compound, space group, method, remark, top optical phonon [cm-1]
Ga5P3Sb2, R3m, PET-MAD-S 1.6 (machine-learned potential), without LO-TO splitting, 376